Computed values

Pb at the Σ9 (114)[1-10] symmetric tilt grain boundary in bcc Mo, one solute atom per 0.84 nm² | PBEsol (remark: only its sign in r2SCAN was checked against measurements) | Rice-Wang change in work of separation per solute atom, solute left in its as-cleaved position (negative if embrittling): -1.74 eV
P substituting for Si at the coincidence interface of Pnma NiSi(010) with two sheets of graphene, one solute atom per 1.13 nm², matched at 4:21 surface cells, rotated by 12.6°, graphene strained by 2.4% and 1% | rev-vdW-DF2 (remark: the same calculation in r2SCAN missed its lab check; an idealized interface, with no sites tried inside the graphene) | ΔW_sep per solute atom (Rice-Wang), solute on the NiSi fracture surface, negative for embrittlement: 0.01 eV